Simulation summary

Within r²SCAN, ScTi2Ir9 [P4/mmm] is found to have a N_3d(EF) of Sc in states/(eV·Sc atom) of 0.47, a N_3d(EF) of Ti in states/(eV·Ti atom) of 0.67 and a N_5d(EF) of Ir in states/(eV·Ir atom) of 0.79. W2RhB2 [P4/mbm] was studied in r²SCAN, where its imaginary part of the dielectric constant due to interband transitions at 3 eV equals 22 and its imaginary part of the dielectric constant due to interband transitions at 5 eV equals 12. Pd2Pt2Au3 [C2/m] was studied in r²SCAN, where its L* (CIELAB colour) equals 84, its a* equals 1, its b* value equals 5 and its C*ab equals 5. Within HSE06, Tl4Sc3NpTe8 [R-3m] is found to have a calculated energy band gap of 0.66 eV.